First-principles data

Calculations on GaPd2Mg3 (Fd-3m) with DFT-r2SCAN yield a λ at the reflectance dip of 740 nm and a reflectivity at the dip of 58 %.